First-principles data

Calculations on cubic barium zirconium oxide (+1.5% biaxial strain in the (001) plane) with r²SCAN yield an electron band mass of 0.52 m0.
With GGA-PBEsol, we obtain for CrGaO3 (space group R32) (+2.25% biaxial strain in the (0001) plane) (remark: doubtful) a hole effective mass (harmonic mean over directions) of 3.457 m0.
With SevenNet-0 (machine-learned potential), we obtain for W2MoGe3Si3 (space group #8) (+1.5% uniaxial strain along [001]) an energy difference ΔE with respect to the unstrained lattice of 1.496 meV atom⁻¹ and a stress along the uniaxial loading direction (positive for tension) of 2.162 GPa.
With PET-MAD-S 1.6 (machine-learned potential), we obtain for MgHg7S6Se2 (space group #156) a min. optical phonon freq. at Γ (imag. as negative) of 13.05 1/cm.
With PET-OMAD-S (machine-learned potential), we obtain for LiCu2 (space group P-3m1) a volume per atom of 11.8 Å³ per atom.
With r²SCAN, we obtain for PbSc2B2S7 (space group #155) (remark: doubtful) an electron band mass of 2.40 m0.
Calculations on Pb5SSe4 (space group #71) with GFN1-xTB (tight binding) yield a volume per atom of 25.4 Å³ per atom.
Calculations on LaPdCu4 (space group R3m) (at 6 GPa) with GGA-PBEsol yield a volume per atom of 14.8 Å³ per atom.